DFT results

[HSE06] Cs2MoI4Cl2 [P-1]: theoretical VBM–CBM gap = 0.33 eV
[HSE06] Ruddlesden-Popper Co2Sr3O7: theoretical VBM–CBM gap = 0.00 eV
[HSE06] C12H11IN2S [Cc]: theoretical VBM–CBM gap = 3.88 eV
[HSE06] MoK2I4Cl2 [C2/m]: theoretical VBM–CBM gap = 0.86 eV
[HSE06] garnet-type In2Sr3Ge3O12: theoretical VBM–CBM gap = 4.45 eV
[HSE06] KLiPbSe2 [C2/m]: theoretical VBM–CBM gap = 2.04 eV
[HSE06] NpTl3K2O6 [C2/m]: theoretical VBM–CBM gap = 2.17 eV
[HSE06] AuAgCl6 [C2/m]: theoretical VBM–CBM gap = 1.79 eV
[HSE06] NiP2O7 [P-1]: theoretical VBM–CBM gap = 2.00 eV
[HSE06] Pa2Tl3LiSe6 [C2/m]: theoretical VBM–CBM gap = 1.99 eV
[r²SCAN+rVV10] Th2LiRb3Te6 [C2/m]: theoretical VBM–CBM gap = 2.13 eV
[HSE06] FeRhPtGa [I-4m2]: theoretical VBM–CBM gap = 0.00 eV
[HSE06] NaBaTbBr6 [P-31c] (remark: 4f levels left out): theoretical VBM–CBM gap = 5.64 eV
[HSE06] TcSr2Na3O6 [C2/m]: theoretical VBM–CBM gap = 1.90 eV
[HSE06] C4H6N4O [P21/c]: theoretical VBM–CBM gap = 4.99 eV
[r2SCAN] Ba6PtAg [P-31c]: theoretical VBM–CBM gap = 0.00 eV
[HSE06] Rb4MgPu3O12 [Im-3m]: theoretical VBM–CBM gap = 2.03 eV
[HSE06] SnNiCe [P63/mmc]: theoretical VBM–CBM gap = 0.00 eV
[HSE06] KNaOsBr6 [P-31c]: theoretical VBM–CBM gap = 1.49 eV
[r2SCAN] Rh2UGe2 [P4/nmm]: theoretical VBM–CBM gap = 0.00 eV [expt.: Rh2UGe2 (phase not stated): band gap = 0 eV (a metal, no gap)]
[r2SCAN] beta-CaB2H8 [P42/m]: theoretical VBM–CBM gap = 5.69 eV
[HSE06] BiNaGe2Cl8 [P-1]: theoretical VBM–CBM gap = 3.40 eV
[HSE06] Fe8Hf3Ge [R3m]: theoretical VBM–CBM gap = 0.00 eV
[HSE06] PrH2Br [R-3m] (remark: 4f levels left out): theoretical VBM–CBM gap = 2.54 eV
[HSE06] VCe2K3S6 [C2/m]: theoretical VBM–CBM gap = 1.50 eV
[r2SCAN] VNb2Ge2 [P4/mbm]: theoretical VBM–CBM gap = 0.00 eV
[r2SCAN] MnZr5Sb3 [P-62m]: theoretical VBM–CBM gap = 0.00 eV
[HSE06] PaYLiSe4 [Imma]: theoretical VBM–CBM gap = 1.98 eV
[r²SCAN+U+rVV10] C8H14CoO12 [P-1]: theoretical VBM–CBM gap = 2.19 eV
[HSE06] LiPa8S17 [C2/m]: theoretical VBM–CBM gap = 0.33 eV
[HSE06] WP2O7 [Pa-3]: theoretical VBM–CBM gap = 1.57 eV
[HSE06] C20H18N4O15P2V4 [P-1]: theoretical VBM–CBM gap = 2.77 eV